Calculated properties

When neutral antisite Ti on the Ca sublattice in Ca6 O8 Ti1 (Fm-3m, no. 225) (30-atom cell) is calculated with r²SCAN, the average outward movement of the atoms coordinating the defect site is -0.129 Å and the largest displacement of a host atom is 0.158 Å.
When the (101) face of Br2 Cl4 K2 Ru1 (I4/mmm, no. 139) (11.4 Å film) is calculated with PET-OMat-S (machine-learned potential), the specific surface energy is 0.04 J m-2.